{"formula": "AsIn5N2P2", "sg": "R3m, #160", "case": "(0001) biaxial strain, ε = +2.4%", "xc": "HSE06", "mean atomic volume [Å^3/atom]": 22.5}
{"formula": "NiAs-type vanadium phosphide", "case": "starting prototype: NiAs", "xc": "LDA", "computed band gap [eV]": 0.00}
{"formula": "AsB2P", "sg": "I-42d, #122", "xc": "HSE06", "computed band gap [eV]": 1.88}
{"formula": "hafnium germanate", "sg": "I-4m2, #119", "measured": "HfGeO4 (I41/a): bulk modulus = 242 GPa", "xc": "PET-MAD-S 1.6 (machine-learned potential)", "bulk modulus K [GPa]": 195}
{"formula": "Zr6WPt", "sg": "I4/mmm", "case": "at 4.5 GPa", "xc": "r2SCAN", "cell length a [angstrom]": 4.667, "cell length c [angstrom]": 14.70, "density [g/cc]": 9.611, "average nearest-neighbor distance [angstrom]": 2.898, "shortest bond length from Pt to its first coordination sphere [angstrom]": 2.853, "maximum first-shell bond length around platinum [angstrom]": 2.853}
{"formula": "FeRe2Sn3", "sg": "Cmmm, #65", "case": "same cell size and shape as Mn2FeSn3", "xc": "PBEsol", "mean density of states in a window of roughly ±0.2 eV centred on EF [states/eV per atom]": 0.643, "spin polarization near the Fermi level [%]": -28.96, "largest on-site spin moment [μ_B]": 1.927}
{"formula": "BaMg3N4Sn", "sg": "Cm, #8", "xc": "r2SCAN", "static dielectric constant ε0": 17.3}
{"formula": "Ca2SiSr", "sg": "P4/mmm, #123", "xc": "r2SCAN", "average electron speed at the Fermi level [10⁵ m/s]": 3.836, "orientationally averaged unscreened plasma frequency [eV]": 3.676, "unscreened plasma energy in the basal plane [eV]": 3.678, "Drude plasma energy ħω_p along the c axis [eV]": 3.670, "ρ0λ averaged over transport directions [10⁻¹⁶ Ω m²]": 20.26, "basal-plane ρλ [10⁻¹⁶ Ω m²]": 22.94}
{"formula": "AsTe3Y4", "sg": "Cmmm, #65", "xc": "PET-OMAD-S (machine-learned potential)", "formation energy [eV per atom]": -1.49}
{"formula": "MoV2S6", "sg": "R-3", "xc": "rVV10", "formation energy [eV per atom]": -0.89}
{"formula": "AsLiSSe", "sg": "Pm, #6", "xc": "HSE06", "polycrystalline shear wave velocity [km s⁻¹]": 2.328, "elastic Debye temperature θD [K]": 279.1}
{"formula": "IMgS2Sb", "sg": "C2/m, #12", "xc": "PET-OMat-S (machine-learned potential)", "mean atomic volume [Å^3/atom]": 26.1}
{"formula": "Ba2Bi2O2S2Te", "sg": "C2/m, #12", "xc": "LDA", "remark": "doubtful: it includes the strain energy of another functional's geometry", "formation energy [eV per atom]": -1.62}
{"formula": "Ag2KRbSe2", "sg": "P4mm, #99", "xc": "PBEsol+D3(BJ)-ATM", "lowest zone-centre optic mode frequency (negative when imaginary) [cm^-1]": 45.51}
{"formula": "TiReSeTe3", "sg": "P3m1", "xc": "HISS", "remark": "doubtful", "largest on-site spin moment [μ_B]": 0.064}
{"formula": "Sr2CaPbTe4", "sg": "P2/m", "case": "+1% uniaxial strain along [001]", "xc": "LDA", "E_strain [meV atom⁻¹]": 0.497, "uniaxial stress (tension positive) [GPa]": 0.480}